Calculated properties

S on O's site in monoclinic ZrO2 (P21/c) (on the 4e site with 3 Zr + 1 O neighbours at a mean 2.21 Å) was studied in DD-RSH-CAM, where its off-centre displacement of the S atom at charge +4 equals 1.97 Å.